First-principles data

We ran MACE-MPA-0 (machine-learned potential) on Asᵢ× in La₆AsP₂Se₃ (C2/m) (36-atom cell, from the pure elements) and found that its formation energy is 2.12 eV.
When V_Ag× in Ti₃AgAl₄ (P2/m) (32-atom cell, from the pure elements) is calculated with AM05 (remark: doubtful: it includes the strain energy of another functional's geometry), the formation energy is 1.07 eV.